According to r2SCAN+rVV10, Rb2PuI6 [P-1] has a formation energy from the elements of -1.42 eV/atom.

At the r2SCAN+rVV10 level, GaRhCl<sub>6</sub> [C2] shows a formation energy from the elements of -1.17 eV/atom.

At the r2SCAN+rVV10 level, a randomly mixed alloy of Ge<sub>0.875</sub>Cu<sub>0.125</sub>Se [Pnma] (remark: The cell didn't keep the structure that is given, since its atoms moved up to 0.9 Å from their sites, so its values are those of a distorted form) shows a formation energy from the elements of -0.17 eV/atom.

According to r2SCAN meta-GGA, Ba<sub>2</sub>TiNbO<sub>6</sub> [Fm-3m] has a formation energy from the elements of -3.28 eV/atom.

According to r2SCAN meta-GGA, a random alloy of Ag1.5Cu0.5CdSiS4 [Pmn21] has a formation energy from the elements of -0.58 eV/atom.

At the r2SCAN+U level, a randomly mixed alloy of Zn<sub>0.5</sub>Mg<sub>0.5</sub>V<sub>2</sub>O<sub>4</sub> [I4<sub>1</sub>/a] shows a formation energy from the elements of -2.52 eV/atom.

According to r2SCAN meta-GGA, Ba<sub>4</sub>Ti<sub>3</sub>O<sub>10</sub> [Fmm2] has a formation energy from the elements of -3.35 eV/atom.

At the r2SCAN meta-GGA level, a randomly mixed alloy of ZnSe<sub>0.929</sub>O<sub>0.071</sub> [P6<sub>3</sub>mc] shows a formation energy from the elements of -0.87 eV/atom.